Computed values

WC run on HfPtSi (P-62m) (remark: doubtful: it includes the strain energy of another functional's geometry) finished: energy relative to the F-43m structure = -52.21 meV/atom
HSE06 run on V4SnTe8 (F-43m) finished: net magnetic moment = 0.6 μB/atom
PBEsol run on SrZn2P2 (I4/mmm) finished: lowest optical phonon at the zone centre (negative if imaginary) = 73.97 cm⁻¹
PBEsol run on RbLi2Bi (R-3m) (remark: doubtful: the gap is so narrow that the bands may be crossed or inverted) finished: theoretical smallest direct gap = 0.134 eV
r2SCAN run on Ba4CoCuO6 (C2/m) finished: formation energy = -2.3 eV/atom
SOGGA run on Y2InS (R-3m), on the lattice of Sc2InS (remark: doubtful) finished: mean Fermi velocity = 4.208 10⁵ m/s
PBEsol run on TiNb2WP4 (Pmm2) finished: density of states within about 0.2 eV of the Fermi level = 0.287 states/eV per atom, shear modulus (Hill average) = 118.2 GPa, Young's modulus (Hill average) = 296.6 GPa, Poisson's ratio (Hill average) = 0.255, longitudinal speed of sound in a polycrystal = 6.922 km/s, transverse speed of sound in a polycrystal = 3.972 km/s
PBEsol run on Zr6AlO (R-3) finished: bulk modulus = 116 GPa
r2SCAN run on TiNb5N6 (R32) finished: density = 7.742 g/cm³, mean distance to the nearest neighbour = 2.206 Å, lattice constant a = 5.097 Å, lattice constant c = 17.06 Å, mean distance from the Ti site to its 6 nearest neighbours = 2.206 Å
rVV10 run on Ru4CoNi5 (P2/m) (remark: doubtful: it includes the strain energy of another functional's geometry) finished: formation energy = 0.2 eV/atom
vdW-DF3-opt1 run on Sc2Zn2Sn (Cmmm) finished: volume = 19 Å³/atom
LDA (VWN) run on half-Heusler LiCdSb (remark: doubtful: the gap is so narrow that the bands may be crossed or inverted) finished: theoretical smallest direct gap = 0.074 eV
r2SCAN+D3(BJ) run on WTiSe3Te (P3m1) finished: lowest optical phonon at the zone centre (negative if imaginary) = 14.31 cm⁻¹
rVV10 run on niobium pentoxide (Pmmn) finished: highest zone-centre vibration of the computed cell = 939.9 cm⁻¹
HISS run on MgZnSeS (P1) finished: theoretical band gap = 3.4 eV
r2SCAN run on Rb2K3NaO2Te (Pmm2) (remark: doubtful) finished: hole mass (harmonic mean over directions) = 2.314 m_e
rVV10 run on AlSCl (P3m1) finished: lowest optical phonon at the zone centre (negative if imaginary) = 76.45 cm⁻¹
r2SCAN run on WPtAu (P4/nmm) finished: density of states within about 0.2 eV of the Fermi level = 0.423 states/eV per atom, shear modulus (Hill average) = 55.91 GPa, Young's modulus (Hill average) = 154.8 GPa, elastic constant C11 = 414.1 GPa, elastic constant C12 = 127.5 GPa, elastic constant C13 = 165.2 GPa
r2SCAN run on Si3GeSn2 (P3m1), -0.75% biaxial strain in the (0001) plane finished: energy relative to the unstrained cell = 1.495 meV/atom, mean in-plane stress, positive in tension = -1.222 GPa
PET-OMat-S (machine-learned potential) run on Pb2TiNbO6 (P4/mmm) (remark: without LO-TO splitting) finished: highest zone-center phonon frequency = 588 cm-1
PBEsol run on Ga2PSb (Pmn21) finished: formation energy = -0.2 eV/atom
WC run on CaCu2Ga3 (P6/mmm) finished: density of states within about 0.2 eV of the Fermi level = 0.252 states/eV per atom
GAM run on Ba2NiSeO6 (Fm-3m) (remark: not the ground state) finished: volume = 13 Å³/atom
LDA run on hexagonal Gd2O3 (P-3m1) finished: largest spin moment on one atom = 6.870 μB